Computed values

cubic ZrO2 (space group Fm-3m), at 3 GPa; GW (G₀W₀@PBE); computed E_gap 4.70 eV [measured: ZrO2 (cubic fluorite, Fm-3m) at ambient pressure: band gap 5.8 eV (indirect)]
GeSb₂S₄ (space group No. 119); PBEsol; atomic volume 22.4 A^3/atom
V₂MoHfS₈ (space group No. 10); MACE-MPA-0 (machine-learned potential); formation energy per atom -0.82 eV atom⁻¹
LiVO2 (space group R-3m), -3% uniaxial strain along [0001], other dimensions held; PBEsol; lowest optical phonon frequency at Γ (imaginary shown as negative) 314.1 cm⁻¹
WTiLi₂F₁₂ (space group No. 166), under biaxial strain of -3% in the (0001) plane; PET-MAD-S 1.6+D3(BJ) (machine-learned potential); atomic volume 14.7 A^3/atom
Mn2AuIn (space group P4/mmm), -1% biaxial strain in the (110) plane; MACE-MPA-0 (machine-learned potential); strain energy 1.958 meV atom⁻¹; ⟨σ∥⟩ (tension positive) -1.892 GPa
BaSrHf2O6 (space group P4/mmm), P4/mmm order with 33% unlike pairs; r²SCAN; atomic volume 14.1 A^3/atom
Al₂YInN₄ (space group No. 111), under biaxial strain of +1% in the (110) plane; HSE06@PBE; computed E_gap 2.32 eV
Cd2HgF6 (space group P-3m1), +3% biaxial strain in the (0001) plane; PBEsol; effective mass of electrons 0.37 m₀
BiCrSrBaSe₆ (space group No. 216); LDA+U; total magnetic moment per atom 0.30 μB per atom
ordered Hg₀.₂₅Zn₀.₇₅S₀.₅Te₀.₅ (space group No. 156); Stillinger-Weber (force field) (remark: without LO-TO splitting); highest Γ-point phonon frequency 418 cm⁻¹
HfGeSi₄N₈ (space group No. 82), under biaxial strain of -4.5% in the (001) plane; PBE; atomic volume 10.6 A^3/atom
Bi2Sb2Se3Te3 (space group Cm); PBE+D3(BJ); lowest optical phonon frequency at Γ (imaginary shown as negative) 33.23 cm⁻¹
TiAl₂PbO₆ (space group No. 155); LDA; computed E_gap 0.88 eV
GaB3N3P (space group Cm); vdW-DF-C09; atomic volume 11.1 A^3/atom
orthorhombic CuSe; PBEsol+D3(BJ); electronic density of states near the Fermi level (within about 0.4 eV) 0.357 states/eV per atom
ordered W₀.₅Mo₀.₅O₃ (space group No. 123), at p = 4 GPa; AM05+U; atomic volume 13.5 A^3/atom
ordered Cd₂Sn₀.₅Si₀.₅O₄ (space group No. 10); PBE (remark: doubtful); orientationally averaged effective hole mass (harmonic average) 5.221 m₀
Bi₂LaO₄Cl (space group No. 123), fixed YBi₂O₄Cl cell; PBE+U (remark: doubtful); orientationally averaged effective hole mass (harmonic average) 0.957 m₀
AuAgS (space group No. 63); PBEsol+D3; lowest optical phonon frequency at Γ (imaginary shown as negative) 27.62 cm⁻¹
In₂NCl (space group No. 31); HSE06@PBE; computed minimum direct energy gap 1.623 eV
theta-Fe₃C, uniaxial [001] strain of +2%, laterally clamped; LDA; total magnetic moment per atom 1.50 μB per atom [measured: unstrained Fe3C (cementite, Pnma): saturation moment per atom 1.2 μB (291 K, average per Fe atom at 18 C)]
ZrTiSe4 (space group P-4m2), at 1 GPa; PBEsol; volumetric strain -1.126 %
MgBa₂Cl₆ (space group No. 164); AM05; orientationally averaged effective hole mass (harmonic average) 4.044 m₀
Bi2Te3-type In2Te3 (space group R-3m), on the lattice of Sb2Te3; LDA; electronic density of states at the Fermi level N(EF) 0.323 states/eV per atom
PtSnS₂Se₂ (space group No. 6); PET-OMat-S+D3(BJ) (machine-learned potential) (remark: without LO-TO splitting); highest Γ-point phonon frequency 310 cm⁻¹
2H-WSe₂ (space group No. 194), under uniaxial strain of +2% in the [112̄0] direction; PBE+D3(BJ); lowest optical phonon frequency at Γ (imaginary shown as negative) 25.28 cm⁻¹
Cu₃ZnS₄ (space group No. 99); PBE; electronic density of states near the Fermi level (within about 0.2 eV) 0.367 states/eV per atom
RbN₂ (space group No. 139), under biaxial strain of -0.75% in the (100) plane; r²SCAN; lowest optical phonon frequency at Γ (imaginary shown as negative) 169.7 cm⁻¹
RuTiP (space group No. 189), fixed ScRuP cell; PBE; electronic density of states near the Fermi level (within about 0.2 eV) 0.945 states/eV per atom
Sn₂SbBr (space group No. 187); LDA (remark: doubtful: it includes the strain energy of another functional's geometry); formation energy per atom -0.32 eV atom⁻¹
Hf₂PbBaO₆ (space group No. 123), under biaxial strain of -0.8% in the (001) plane; PBE; computed minimum direct energy gap 3.636 eV